Computed values

We ran r2SCAN+rVV10 on SnSe(100) [Pnma] covered by PbI2(0001) [4H polytype] and found that its ideal work of separation (W_sep) is 0.235 J m-2, its shortest interatomic distance across the interface is 3.82 Å and its interface dipole is -0.0272 eV. When CoSi2(110) covered by Ta(110), fit 2 is calculated with r2SCAN+rVV10, the ideal work of separation (W_sep) is 4.72 J m-2, the shortest interatomic distance across the interface is 2.39 Å and the Φ(Ta) − Φ(CoSi2) is -0.0229 eV.